Computed values

1. elementary step CH₂* + O* → CH* + OH* on Ru(10-15): harmonic transition-state theory on optB88-vdW//rev-vdW-DF2 (remark: the same calculation in rev-vdW-DF2 missed its lab check on barriers) log10 of the forward rate constant in s⁻¹ (200 °C, per site at unit coverages) 0.1, log10 of the forward rate constant in s⁻¹ (300 °C, per site at unit coverages) 2.4, log10 of the forward rate constant in s⁻¹ (400 °C, per site at unit coverages) 4.0, log10 of the backward rate constant in s⁻¹ (300 °C, per site at unit coverages) 0.7
2. BN [F-43m], O on N's site next to a vacancy of B, in its lowest form at each charge: DD-r2SCAN (remark: not checked against measurements) relaxation volume (charge -1, Fermi level at the valence band top) 1.1 Å³, relaxation volume (charge -1, Fermi level at the conduction band bottom) 0.5 Å³, slope of the formation energy with tensile biaxial strain in the (001) plane (charge -1, Fermi level at the valence band top, minimum over orientations) -74 meV/%, slope of the formation energy with tensile biaxial strain in the (001) plane (charge -1, Fermi level at the valence band top, maximum over orientations) -32 meV/%, slope of the formation energy with tensile strain under uniaxial stress along [110] (charge -1, Fermi level at the valence band top, minimum over orientations) -59 meV/%, slope of the formation energy with tensile strain under uniaxial stress along [110] (charge -1, Fermi level at the valence band top, maximum over orientations) 12 meV/%
3. H/Ge(110) (H-capped everywhere but the reacting site), band of the rock of SiH2 bonded to Ge and Si (mixed with the rock of SiH3 bonded to Si; one mode per cell) at the reacting site after the step Si2H6(g) → Si2H5* + H* (at two bonded surface atoms (bare Ge and bare Ge)), lateral cell size 1.4 nm²: rev-vdW-DF2 (remark: the product may have lower forms; less sure, as it couples to atoms that were held) harmonic wavenumber 307 cm-1
4. aqueous [Au(NH3)(H2O)]⁺, linear, singlet: ωB97M-V/SMD//B3LYP-D4 with no outer waters Wiberg bond order from Au to ammonia 0.47, Wiberg bond order from Au to water 0.28